Within DFT-HSE06, In₃Al₄N₇ (space group Imm2, orthorhombic) is found to have a computed widest gap near the Fermi level of 1.948 eV and a computed gap between filled and empty levels of 1.948 eV.

A sulfur-on-oxygen substitution (S_O) (6-fold site) in 6H-perovskite Ba₃LaRu₂O₉ (1 in 18) was studied in DFT-HSE06, where its computed widest gap near the Fermi level equals 0.594 eV, its computed gap between filled and empty levels equals 0.594 eV, its net spin moment of the cell equals 6 μB and its largest spin moment on one atom equals 0.910 μB.

Within r²SCAN+rVV10, Hf₃SnSSe₇ (space group P3m1, trigonal) is found to have a computed widest gap near the Fermi level of 0.718 eV and a computed gap between filled and empty levels of 0.718 eV.

A neutral Cr vacancy in Ca2CrNbO6 (space group P21/c) (40-atom cell) was studied in DFT-HSE06 (remark: not the ground state), where its computed widest gap near the Fermi level equals 1.915 eV, its computed gap between filled and empty levels equals 1.915 eV, its net spin moment of the cell equals 6 μB and its largest spin moment on one atom equals 1.794 μB.

Within DD-RSH-CAM, RaThN₂ (space group P6₃/mmc, hexagonal) is found to have a computed widest gap near the Fermi level of 1.318 eV and a computed gap between filled and empty levels of 1.318 eV.

A tellurium-on-sulfur substitution (Te_S) (site 2 of 5) in ZrSn₂S₅Se (space group Cm, monoclinic) (1 in 15) was studied in MN15, where its computed widest gap near the Fermi level equals 2.469 eV and its computed gap between filled and empty levels equals 2.469 eV.

Within DFT-HSE06, neutral interstitial oxygen (Oᵢ) in MnPt₃O₆ (space group Cmmm, orthorhombic) (30-atom cell) (remark: not the ground state) is found to have a computed widest gap near the Fermi level of 1.044 eV, a computed gap between filled and empty levels of 1.044 eV, a net spin moment of the cell of 15 μB and a largest spin moment on one atom of 4.563 μB.

A fluorine-on-oxygen substitution (F_O) (site 11 of 14) in lanthanum disilicate (space group P1, triclinic) (1 in 28) was studied in DFT-r2SCAN (remark: doubtful), where its computed widest gap near the Fermi level equals 4.761 eV.

A neutral germanium antisite on the tin site (Ge_Sn) in SnGe₆ (space group P1̄, triclinic) (28-atom cell) was studied in HISS, where its computed widest gap near the Fermi level equals 0.508 eV and its computed gap between filled and empty levels equals 0.508 eV.

Within r²SCAN+D3(BJ), As substituting for Cd in rock-salt CdS (space group Fm-3m) (1 in 27) is found to have a computed widest gap near the Fermi level of 1.091 eV and a computed gap between filled and empty levels of 0.000 eV. Measurements on undoped CdS (P63mc) find a band gap of 2.5 eV (298 K).

Within DFT-HSE06, a gallium-on-boron substitution (Ga_B) in CuBSSe (space group I2₁2₁2₁, orthorhombic) (1 in 10) is found to have a computed widest gap near the Fermi level of 2.655 eV and a computed gap between filled and empty levels of 2.655 eV.

Within N12, a lead-on-silver substitution (Pb_Ag) (4-fold site) in silver orthophosphate (space group P1̄, triclinic) (1 in 12) is found to have a computed widest gap near the Fermi level of 0.467 eV and a computed gap between filled and empty levels of 0.000 eV.